Computed values

Crystal & Space group & Functional & Cohesive energy of the solid [eV atom⁻¹] & lab value \\
\hline
RbKHgTe & I-4m2, No. 119 & AFQMC & 2.033 & - \\
Ba2HFCl2 & P-4m2, No. 115 & AFQMC & 4.376 & - \\
SrOF & C2/m, No. 12 & AFQMC & 4.908 & - \\
Na2TlPO4 & I-42m, No. 121 & AFQMC & 4.500 & - \\
MgZnS2 & R-3m & AFQMC & 3.293 & - \\
calcium dioxide (CaO2) & C2/c, No. 15 & AFQMC & 4.591 & - \\
B2NP & I-42d & AFQMC & 5.580 & - \\
LiHTe & P21/m, No. 11 & AFQMC & 2.553 & - \\
Sr2SF2 & I4/mmm, No. 139 & AFQMC & 5.056 & - \\
BaMg2H6 & P4/mmm, No. 123 & AFQMC & 2.537 & - \\
BaBePH & P3m1, No. 156 & AFQMC & 3.629 & - \\
Ba2ZnF6 & P-3m1, No. 164 & AFQMC & 4.789 & - \\
SnSiSe4 & I-4, No. 82 & AFQMC & 3.551 & - \\
B2AsP & Cm, No. 8 & AFQMC & 4.918 & - \\
B6AsP3Sb2 & P1, No. 1 & AFQMC & 4.713 & - \\
GeS & P4/nmm & AFQMC & 3.601 & GeS (Pnma): cohesive energy 715 kJ/mol (heats of formation) \\